Computed values

| Formula | Symmetry | System | Theory | Remark | Hole effective mass mh* harmonically averaged over directions [m_e] |
|---|---|---|---|---|---|
| demicheleite-(Cl) (bismuth sulfochloride) | - | pressurized to 6 GPa | PBE+D3 | - | 0.501 |
| cubic Mg₂HfTiO₆ | Fm-3m, cubic | - | AM05 | doubtful | 1.508 |